{"formula": "4H-carborundum", "case": "chlorine-for-carbon substitution paired with a magnesium-for-silicon substitution, 4H polytype, charge -1, on the C site with 4 Si at 1.88 to 1.90 Å and the Si site with 4 C at 1.88 to 1.89 Å, atom: Cl with 3 Si at 2.20 to 2.60 Å and 1 Mg at 2.30 Å, part of the defect", "xc": "HSE06 ΔSCF on r2SCAN geometries", "remark": "such values missed their lab check, which had only other elements", "core-level Cl 2p binding-energy shift (relative to Cl on C's site at charge +3) [eV]": -2.11}